Within r²SCAN+rVV10, the 2D heterostructure MoS<sub>2</sub>/HfSeS is found to have a binding energy between the layers of 15.59 meV/Å^2, a vertical distance between the layers of 3.384 Å and an interface dipole energy of -0.002 eV.
Within r²SCAN+rVV10 with HSE06 band edges, SrZnO<sub>2</sub> (001) [Pnma] on a SrGa<sub>2</sub>Te<sub>4</sub> (010) [Cccm] substrate is found to have a hole barrier from SrZnO<sub>2</sub> into SrGa<sub>2</sub>Te<sub>4</sub> of -1.75 eV and an electron barrier from SrGa<sub>2</sub>Te<sub>4</sub> into SrZnO<sub>2</sub> of 1.26 eV.
the KTaO<sub>3</sub>/Sr<sub>0.5</sub>Ca<sub>0.5</sub>SnO<sub>3</sub> heterojunction grown on Sr<sub>0.5</sub>Ca<sub>0.5</sub>SnO<sub>3</sub>(001) was studied in a dielectric-dependent hybrid + SOC (remark: this method failed a lab check: barrier for electrons), where its electron barrier from KTaO<sub>3</sub> into Sr<sub>0.5</sub>Ca<sub>0.5</sub>SnO<sub>3</sub> equals 0.360 eV.
Within r²SCAN with hybrid band edges, an amorphous Mg<sub>0.6</sub>Ti<sub>0.4</sub>O<sub>1.4</sub> gate dielectric on GaAs (remark: a learned potential made the glass; this method failed its lab check) is found to have a conduction-band offset ΔE<sub>c</sub> (Mg<sub>0.6</sub>Ti<sub>0.4</sub>O<sub>1.4</sub> relative to GaAs) of 1.76 eV and a valence-band offset ΔE<sub>v</sub> (hole barrier) of 2.858 eV.
an a-SiO<sub>2</sub>/largely crystalline HfO<sub>2</sub> stack with a dipole layer of 50% Tl/50% Y oxide was studied in r²SCAN (remark: a learned potential made the glass), where its V<sub>th</sub> shift equals -0.823 V, its change in thickness on adding the layer equals 2.620 Å and its ΔE per cation vs. crystalline oxide equals -0.348 eV.
Within r²SCAN with HSE06 band edges, the LaPt<sub>5</sub>/Ga<sub>2</sub>AsSb (001) metal-semiconductor junction (remark: this method failed its lab check) is found to have an n-type SBH of 0.19 eV and a p-type SBH of 0.22 eV.
HfSiO<sub>4</sub> (101) [I4<sub>1</sub>/amd] with a NbPd<sub>3</sub> (101) [I4/mmm] overlayer was studied in r²SCAN+rVV10 with HSE06 band edges (remark: this method failed a lab check: a barrier's change between two metals on one substrate), where its n-type SBH equals 2.09 eV and its p-type SBH equals 5.20 eV.
SrNbO<sub>3</sub> (010) [Pnma] deposited on GeTe (100) [Fm-3m] was studied in r²SCAN+rVV10, where its shortest nearest-neighbor distance across the interface equals 2.94 Å and its interface dipole potential equals -1.49 eV.
P63mc BeO(10-10) on Pnnm InS(010) was studied in r²SCAN+rVV10 with HSE06 band edges, where its hole barrier from BeO into InS equals -3.09 eV and its electron barrier from InS into BeO equals 4.62 eV.
HfO<sub>2</sub> (100) [Pca2<sub>1</sub>] deposited on ZrO<sub>2</sub> (100) [Pca2<sub>1</sub>] was studied in r²SCAN+rVV10, where its work of separation equals 3.75 J/m2, its shortest nearest-neighbor distance across the interface equals 2.13 Å and its interface dipole potential equals 0.18 eV.
the 2D heterostructure GeI<sub>2</sub>/PtSe<sub>2</sub> was studied in r²SCAN+rVV10 with HSE06 band edges, where its electron barrier from PtSe<sub>2</sub> into GeI<sub>2</sub> equals 0.484 eV.
Within r²SCAN, an amorphous HfO<sub>1.71</sub>N<sub>0.19</sub> gate dielectric on GaN (remark: a learned potential made the glass) is found to have a ρ (insulator) of 9.211 g/cm3 and an optical dielectric constant of the insulator of 4.431.
CaMoO<sub>4</sub> (001) [I4<sub>1</sub>/a] deposited on GeS (001) [Pnma] was studied in r²SCAN+rVV10, where its work of separation equals 0.28 J/m2, its shortest nearest-neighbor distance across the interface equals 2.93 Å and its interface dipole potential equals 0.32 eV.
Within r²SCAN+rVV10, Ag (001) on YF<sub>3</sub> (001) (β-YF3 structure) (remark: this method failed a lab check: a work of adhesion's change between two substrates) is found to have a work of separation of 0.56 J/m2, an adhesion energy W<sub>ad</sub> (capped at twice the metal's surface energy) of 0.56 J/m2 and an equilibrium wetting angle θ<sub>eq</sub> of 124 deg.
Within HSE06 + SOC, the Al<sub>0.3125</sub>Ga<sub>0.6875</sub>Sb/AlSb heterojunction grown on GaSb(001) is found to have an electron barrier from Al<sub>0.3125</sub>Ga<sub>0.6875</sub>Sb into AlSb of 0.163 eV, a hole barrier from Al<sub>0.3125</sub>Ga<sub>0.6875</sub>Sb into AlSb of 0.309 eV, a theoretical band gap E<sub>g</sub> of Al<sub>0.3125</sub>Ga<sub>0.6875</sub>Sb of 0.984 eV and a theoretical band gap E<sub>g</sub> of AlSb of 1.456 eV.
Ni<sub>3</sub>Sn<sub>4</sub> (001) [C2/m] deposited on AlGaAs<sub>2</sub> (001) [P-4m2] [zincblende (100)] was studied in r²SCAN+rVV10, where its shortest nearest-neighbor distance across the interface equals 2.32 Å and its interface dipole potential equals -0.15 eV.
Within r²SCAN+rVV10, Ce (111) on Ta<sub>2</sub>O<sub>5</sub> (100) (B-type pentoxide structure) (remark: this method failed its lab check) is found to have a work of separation of 2.24 J/m2, an adhesion energy W<sub>ad</sub> (capped at twice the metal's surface energy) of 2.24 J/m2 and an equilibrium wetting angle θ<sub>eq</sub> of 56 deg.
Within r²SCAN, the amorphous Al<sub>2</sub>O<sub>3</sub>/crystalline Nb<sub>3</sub>WC<sub>4</sub> interface, interfacial oxygen 2 nm⁻² (remark: a learned potential made the glass) is found to have a vacuum WF of the gate electrode with the dielectric removed of 5.390 eV and a work of separation W<sub>sep</sub> without relaxation of 2.156 J/m2.
Within a dielectric-dependent hybrid + SOC, the PbZr<sub>0.25</sub>Sn<sub>0.75</sub>O<sub>3</sub>/K<sub>0.5</sub>Ag<sub>0.5</sub>TaO<sub>3</sub> heterojunction grown on CaZr<sub>0.5</sub>Sn<sub>0.5</sub>O<sub>3</sub>(001) (remark: this method failed a lab check: barrier for electrons) is found to have an electron barrier from PbZr<sub>0.25</sub>Sn<sub>0.75</sub>O<sub>3</sub> into K<sub>0.5</sub>Ag<sub>0.5</sub>TaO<sub>3</sub> of -0.116 eV.
Within HSE06 with r²SCAN's spin-orbit shift, the 2D heterostructure GeH/PtTeSe is found to have a theoretical band gap E<sub>g</sub> of PtTeSe of 1.131 eV and a theoretical band gap E<sub>g</sub> of GeH of 1.952 eV.
Within r²SCAN+rVV10, monolayer ZrNCl on VTe2 is found to have an ideal work of separation (unrelaxed) of 0.257 J/m2, a vertical distance between the monolayer and the surface of 3.409 Å, a contact work function of 4.831 eV and an E<sub>vac</sub>(with sheet) − E<sub>vac</sub>(without sheet) of -0.012 eV.
HfSi (001) [Pnma] deposited on BaB<sub>2</sub>Se<sub>6</sub> (001) [Cmce] was studied in r²SCAN+rVV10 (remark: this method failed a lab check: work of separation), where its work of separation equals 1.26 J/m2.
CdTe (110) [F-43m] deposited on Ge (110) [Fd-3m] was studied in r²SCAN+rVV10, where its work of separation equals 0.89 J/m2, its shortest nearest-neighbor distance across the interface equals 2.53 Å and its interface dipole potential equals -0.48 eV.
Within HSE06 with r²SCAN's spin-orbit shift, the 2D heterostructure SnS<sub>2</sub>/MoO<sub>3</sub> is found to have a theoretical band gap E<sub>g</sub> of MoO<sub>3</sub> of 3.037 eV and a theoretical band gap E<sub>g</sub> of SnS<sub>2</sub> of 2.457 eV.
CdSnAs<sub>2</sub> (110) [I-42d] on a CdS (110) [F-43m] substrate was studied in HSE (remark: not checked against measurements), where its hole barrier from CdSnAs<sub>2</sub> into CdS equals 1.41 eV and its electron barrier from CdS into CdSnAs<sub>2</sub> equals -0.51 eV.
Within r²SCAN with HSE06 band edges, the YB<sub>2</sub>/AlN (10-10) metal-semiconductor junction (remark: this method failed its lab check) is found to have an n-type SBH of 2.75 eV and a p-type SBH of 2.86 eV.
an amorphous La<sub>0.8</sub>Al<sub>0.2</sub>O<sub>1.5</sub> gate dielectric on 4H-SiC was studied in r²SCAN with hybrid band edges (remark: a learned potential made the glass; this method failed a lab check: barrier for electrons), where its conduction-band offset ΔE<sub>c</sub> (La<sub>0.8</sub>Al<sub>0.2</sub>O<sub>1.5</sub> relative to 4H-SiC) equals 0.526 eV.
the TiZn<sub>3</sub>/Si (100) metal-semiconductor junction was studied in r²SCAN, where its energy per unit interface area equals 0.21 J/m2.
Within r²SCAN+rVV10, Co<sub>2</sub>Si (101) [Pnma] deposited on CdGeAs<sub>2</sub> (110) [I-42d] (remark: this method failed a lab check: work of separation) is found to have a work of separation of 2.48 J/m2.
BaAl<sub>2</sub>O<sub>4</sub> (0001) [P6<sub>3</sub>22] with a Ti (0001) [P6<sub>3</sub>/mmc] overlayer was studied in r²SCAN+rVV10 with HSE06 band edges (remark: this method failed a lab check: a barrier's change between two metals on one substrate), where its n-type SBH equals 1.20 eV and its p-type SBH equals 4.44 eV.
the Ru<sub>2</sub>Si/Si (110) metal-semiconductor junction, with N segregated at the interface was studied in r²SCAN with HSE06 band edges (remark: this method failed its lab check), where its n-type SBH equals 0.71 eV and its p-type SBH equals 0.40 eV.
Within r²SCAN+rVV10, Ag<sub>3</sub>AsSe<sub>3</sub> (11-20) [R3c] deposited on TiO<sub>2</sub> (110) [P4<sub>2</sub>/mnm] is found to have a work of separation of 0.41 J/m2, a shortest nearest-neighbor distance across the interface of 2.35 Å and an interface dipole potential of -0.15 eV.